Simulation summary

With ωB97X-D3(BJ), we obtain for gaseous TiPh(OMe)3⁺ (doublet, cation of: trimethoxo(phenyl)titanium) an energy of zero-point vibrations of 5.895 eV.
With ωB97X-D3(BJ), we obtain for gaseous Pd(MeCp)(allyl)⁻ (doublet, rearranged, anion of: (allyl)(methylcyclopentadienyl)palladium) an energy of zero-point vibrations of 4.832 eV.
Calculations on gaseous Ti(vinyl)(NMe2)3 (name: tris(dimethylamido)(vinyl)titanium) with ωB97X-D3(BJ) yield an energy of zero-point vibrations of 7.852 eV.
With ωB97X-D3(BJ), we obtain for gaseous LaCp2(SH)⁺ (doublet, cation of: bis(cyclopentadienyl)(sulfanyl)lanthanum) an energy of zero-point vibrations of 4.844 eV.
With ωB97X-D3(BJ), we obtain for gaseous CrO2Et2⁻ (doublet, anion of: diethyldioxochromium) an energy of zero-point vibrations of 3.683 eV.
With ωB97X-D3(BJ), we obtain for gaseous MoO2H(iPr-amd)⁻ (doublet, anion of: (N,N'-diisopropylacetamidinato)hydridodioxomolybdenum) an energy of zero-point vibrations of 7.004 eV.
With ωB97X-D3(BJ), we obtain for gaseous Co(acac)(C2H4)⁻ (doublet, anion of: (acetylacetonato)(ethylene)cobalt) an energy of zero-point vibrations of 4.447 eV.
With ωB97X-D3(BJ), we obtain for gaseous TeCl(NEt2)⁺ (doublet, cation of: chloro(diethylamido)tellurium) (remark: the ion is at best metastable) an energy of zero-point vibrations of 3.840 eV.